{"formula": "rhombohedral BaNbP2", "sg": "R-3m, #166", "xc": "hybrid DFT (HSE06)", "elastic modulus C13 [GPa]": 63.96, "elastic modulus C33 [GPa]": 182.9, "elastic modulus C44 [GPa]": 79.89, "Poisson's ratio (Voigt–Reuss–Hill average)": 0.249, "polycrystalline longitudinal sound velocity [km/s]": 5.423, "shear sound speed (polycrystalline) [km/s]": 3.135}
{"formula": "tetragonal Ni5Pt4", "sg": "I4/mmm, #139", "case": "+1.6% biaxial strain in the (001) plane, other dimensions held", "xc": "DFT (r2SCAN)", "density of states N(E) averaged over approximately E_F ± 0.2 eV [states/eV per atom]": 1.197, "spin polarization near the Fermi level [%]": -72.36, "maximum local spin moment [Bohr magnetons]": 0.947}